compound & symmetry & system & theory & remark & surface energy [J/m²] \\
\hline
Al2Hf4NbTa (1 0 0) & Amm2 & - & r2SCAN meta-GGA & - & 2.1 \\
Fe4Sb12Th (1 1 0) & Im-3 & without spin polarization & r2SCAN meta-GGA & - & 0.9 \\
O6PbSn2 (1 1 1) & P2_1/c & - & r2SCAN meta-GGA & - & 1.3 \\
Al5Ga4Ni (1 0 3) & P4/mmm & without spin polarization & r2SCAN meta-GGA & - & 0.8 \\
Al4As3Sb (1 2 0) & Pmn2_1 & - & r2SCAN+rVV10 & - & 0.8 \\
As8CdGa6Li2Zn (0 1 0) & Pmm2 & - & r2SCAN+rVV10 & - & 0.8 \\
AsAuSi (01-12) & R3m & - & r2SCAN meta-GGA & may be polar & 0.8 \\
C4La5Ni4 (0 0 1) & I-4m2 & - & r2SCAN meta-GGA & - & 0.5 \\
Au3S2Tl (01-11) & P-3m1 & - & GGA-PBEsol & - & 0.2 \\
wurtzite beryllium telluride (21-30) & - & - & r2SCAN meta-GGA & - & 0.4 \\
Hf4CN3 & Pm-3m & (100) surface & r2SCAN meta-GGA & - & 1.7 \\
lead hexafluorosilicate (PbSiF6) & P-1 & (0 1 2) surface plane & r2SCAN+rVV10 & - & 0.4 \\
Ba6BiGePt (10-10) & P-6 & - & r2SCAN meta-GGA & - & 0.4 \\
BiHSrZn (1 0 0) & P4/nmm & - & r2SCAN meta-GGA & - & 0.5 \\
CaCo4Cu3O12 (2 1 1) & Im-3 & - & r2SCAN meta-GGA & - & 1.4 \\
hexagonal GaInO3 (10-10) & P6_3/mmc & - & r2SCAN meta-GGA & - & 1.2 \\
HgSSn (1 0 1) & P2_1/m & - & r2SCAN+rVV10 & - & 0.2 \\
FeGeW (1 0 0) & F-43m & without spin polarization & r2SCAN meta-GGA & may be polar & 3.2 \\
GeMgPt (2 1 0) & Pnma & - & r2SCAN meta-GGA & - & 0.9 \\
MnO4Rh2 (0 0 1) & P2/m & - & r2SCAN+U & may be polar & 1.4 \\
MgGaAl2 & P4/mmm & (001) surface & r2SCAN+rVV10 & - & 0.9 \\
Al9DyNi3 (11-20) & R32 & without spin polarization & r2SCAN meta-GGA & - & 1.6 \\
BaBi2CdLi5Sb2Y (0001) & P3m1 & - & r2SCAN meta-GGA & - & 0.4 \\
Ga3Si6P3N16 & P1 & (10-1) surface & r2SCAN meta-GGA & may be polar & 2.4 \\